Computed values

## GaN, N vacancy defect next to Ga-site B (Vac_N–B_Ga), charge +3, Cs symmetry, local vibrational mode: the 2nd highest of 9
r2SCAN results
share of the mode's kinetic energy (on the defect's B): 0.66
share of the mode's kinetic energy (on an N 1.53 Å from the defect's B): 0.10
share of the mode's kinetic energy (on an N 1.52 Å from the defect's B, the higher in share of 2 such): 0.10
share of the mode's kinetic energy (on an N 1.52 Å from the defect's B, the lower in share of 2 such): 0.08
angle of the motion from the c axis (for the defect's B): 19 degrees

## ferroelectric orthorhombic HfO₂, Hf-site Sc next to O-site C (Sc_Hf–C_O), charge +2, at a 3-fold site of O, C1 symmetry, local vibrational mode: the highest of 2
r2SCAN results
share of the mode's kinetic energy (on the defect's C): 0.68
share of the mode's kinetic energy (on an O 1.40 Å from the defect's C): 0.20
share of the mode's kinetic energy (on an O 1.41 Å from the defect's C): 0.11

## 4H-SiC in No. 186, antisite Si on the C sublattice next to C-site S (Si_C–S_C), 4H polytype, charge 0, C1 symmetry, local vibrational mode: the 3rd highest of 3, in a phonon gap
r2SCAN results
share of the mode's kinetic energy (on the defect's Si): 0.40
share of the mode's kinetic energy (on a Si 2.15 Å from the defect's Si): 0.21
share of the mode's kinetic energy (on a Si 2.13 Å from the defect's Si): 0.16
angle of the motion from the c axis (for the defect's Si): 29 degrees

## cubic Y₂O₃ in No. 206, Y-site Ge next to Y-site Al (Ge_Y–Al_Y), charge -1, C1 symmetry, local vibrational mode: the highest of 3 found about its light atoms, mainly a stretch of O-Al
r2SCAN results
share of the mode's kinetic energy (on an O 1.80 Å from the defect's Al): 0.47
share of the mode's kinetic energy (on the defect's Al): 0.21
share of the mode's kinetic energy (on a nearby O): 0.06
share of the mode's kinetic energy (on an O 1.82 Å from the defect's Al): 0.02
angle of the motion from a ⟨110⟩ direction (for the defect's Al): 16 degrees

## 2H-WS₂, H interstitial defect next to a W vacancy defect (Hᵢ–Vac_W), 2H polytype, at the measured lattice, charge -1, Cs symmetry, local vibrational mode: the 2nd highest of 3, a bend or wag of H across its bond to S
r2SCAN results
remark: the ground state's spin is unsure
share of the mode's kinetic energy (on the defect's H): 0.96
share of the mode's kinetic energy (on an S 1.35 Å from the defect's H): 0.03
angle of the motion from the c axis (for the defect's H): 46 degrees

## InP, In-site Sn next to P-site C (Sn_In–C_P), charge 0, C3v symmetry, local vibrational mode: the highest of 2, mainly a stretch of Sn-C
r2SCAN results
share of the mode's kinetic energy (on the defect's C): 0.95
share of the mode's kinetic energy (on a Sn 2.20 Å from the defect's C): 0.03
angle of the motion from a ⟨111⟩ direction (for the defect's C): 0 degrees

## wurtzite ZnO in P63mc, Mg on Zn's site next to Si on Zn's site, charge +2, Cs symmetry, local vibrational mode: the 2nd highest of 9 found about its light atoms
r2SCAN results
remark: further local modes may be missing
share of the mode's kinetic energy (on the defect's Si): 0.46
share of the mode's kinetic energy (on an O 1.66 Å from the defect's Si, the highest in share of 3 such): 0.23
share of the mode's kinetic energy (on an O 1.66 Å from the defect's Si, the 2nd highest in share of 3 such): 0.15
share of the mode's kinetic energy (on an O 1.66 Å from the defect's Si, the 3rd highest in share of 3 such): 0.10
share of the mode's kinetic energy (on an O 1.67 Å from the defect's Si): 0.04
angle of the motion from the c axis (for the defect's Si): 70 degrees

## A-La₂O₃, H interstitial defect next to an O vacancy defect (Hᵢ–Vac_O), charge +1, at a 6-fold site of O, D3d symmetry, local vibrational mode: the 2nd highest of 2, 2-fold degenerate
r2SCAN results
remark: the H fills the vacancy
share of the mode's kinetic energy (on the defect's H): 0.88